DFT results

formula, space group, functional, result
La4ZrSn3, I4/mcm, r²SCAN, NN Zr–Sn separation 3.05 Å; NN Sn–Sn separation 3.11 Å; NN La–La separation 3.25 Å
Se2S, P21, r2SCAN+rVV10, NN Se–S separation 2.22 Å
La2ScRh4Sb3, P-4m2, r²SCAN, NN Rh–Sb separation 2.58 Å; NN Sc–Rh separation 2.67 Å; NN La–Sb separation 3.36 Å
SnAs, I4mm, r2SCAN+rVV10, NN Sn–As separation 2.69 Å